Calculated properties

With DD-PBE0 on HSE06 geometries, we obtain for the Zr-Ti pair (Zr(Hf)–Ti(Hf)) in polar orthorhombic HfO2 [Pca21, #29] (charge -1, spin 1/2, about C1 symmetry, nucleus: Hf with 7 O at 2.05 to 2.26 Å, 3.54 Å from the atom with the most spin) (remark: hardly checked against measurements for such a metal; the electron may be partly the host's own; the isotropic part lacks core polarization) a ¹⁷⁷Hf Fermi contact hyperfine interaction of 4.87 MHz and a ¹⁷⁷Hf anisotropic hyperfine parameter b (A∥ = a + 2b) of 0.20 MHz. Calculations on the vacancy-W pair (V(Zr)–W(Hf)) in ordered Hf0.5Zr0.5O2 [Pc, #7] (polar orthorhombic phase, Hf and Zr in alternate (001) planes, charge -3, spin 1/2, about C1 symmetry, nucleus: Hf with 7 O at 1.98 to 2.36 Å, 3.74 Å from the atom with the most spin) with PBEsol on HSE06 geometries (remark: hardly checked against measurements for such a metal; the isotropic part lacks core polarization) yield a ¹⁷⁷Hf Fermi contact hyperfine interaction of 3.46 MHz and a ¹⁷⁷Hf anisotropic hyperfine parameter b (A∥ = a + 2b) of 0.56 MHz. Calculations on Al on Si's site next to a vacancy of O in HfSiO4 [I41/amd] (charge 0, spin 1/2, about Cs symmetry, nucleus: Hf with 7 O at 2.06 to 2.21 Å, 3.05 Å from the atom with the most spin) with DD-PBE0 on HSE06 geometries (remark: the isotropic part lacks core polarization) yield a ¹⁷⁷Hf Fermi contact hyperfine interaction of 10.5 MHz and a ¹⁷⁷Hf anisotropic hyperfine parameter b (A∥ = a + 2b) of 4.46 MHz.